Q: What does r2SCAN+rVV10 give for one He atom on free-standing graphene with a 21.8° tilt boundary of pentagons and heptagons (at the transition state for passing through)?
A: The host-sheet strain energy E_strain is 0.59 eV and the magnetic moment from the integrated net spin density is 0.00 μB.

Q: What does HSE06 on r2SCAN geometries give for an O atom (bonded to 2 In and 2 Ga; to 1 In and 2 Ga without the defect; 3.98 Å from the defect) at interstitial H (charge -1; as a hydroxyl; nearest metals In at 2.4 Å, In at 2.5 Å, Ga at 2.9 Å, Ga at 2.9 Å and In at 3.1 Å) in amorphous In-Ga-Zn oxide (In:Ga:Zn = 4:2:3) (remark: such values missed their lab check; a learned potential made the glass; it may ionize in a larger cell; metals trap two of the electrons, and in HSE06 such forms are almost never as stable as charge +1; includes a lasting rearrangement of the glass)?
A: The C_Q(¹⁷O) is 2.72 MHz.

Task: estimate the r2SCAN+rVV10 result for tetrakis(tert-butoxo)hafnium adsorbed on a full inhibitor layer of butylphosphonic acid (bound by BuPO3H2 → PC4H10O3* + ½ H2; 5.4 per nm²) on pristine W(110) (1.48 nm² cell).
Answer: d(Hf_mol···H_inh), shortest 3.34 Å, Δz of the precursor's Hf from the undisturbed layer's top heavy atom, positive above it 2.9 Å and total Bader charge of the adsorbed molecule 0.02 e

Task: estimate the r²SCAN result for an H atom (neighbours Zn at 1.64 Å (which has 3 O), Zn at 1.75 Å (3 O); nearest O at 2.64 and 2.97 Å) at an O vacancy holding one H (charge +1; as H on metal; the missing O was bonded to 4 Zn; nearest metals Zn at 1.7 Å, Zn at 2.0 Å, Zn at 2.4 Å, Zn at 2.6 Å and Zn at 3.4 Å) in In-Zn-O in the amorphous phase (In:Zn at. ratio 1:3) (remark: such values missed their lab check, which had only other elements; a learned potential made the glass; includes a lasting rearrangement of the glass).
Answer: C_Q (e²qQ/h) of ²H 0.046 MHz and η (EFG) 0.71